[DFT (PBEsol)] TiN/HfO₂ (2.75 nm)/SiO₂ (0.4 nm) stack with 2 Y in the cap plane, 3 vacancies in the oxygen plane and 4 vacancies in the contact plane: interfacial work of separation = 7.67 J/m²